Computed values

RPA@r2SCAN run on cubic Mo3W [Fm-3m] finished: mixing enthalpy (reference states: Mo and W, both in space group Im-3m) = 1.961 meV per atom
RPA@r2SCAN run on B2 MoW [Pm-3m] finished: mixing enthalpy (reference states: Mo and W, both in space group Im-3m) = -1.789 meV per atom